{"formula": "Pt3Ba8S", "sg": "R-3m, No. 166", "case": "Sr_Ba (next to 2 Pt and 1 S), 3.12% Sr", "xc": "mBEEF", "mean density of states in a window of roughly ±0.4 eV centred on EF [states/eV per atom]": 0.713}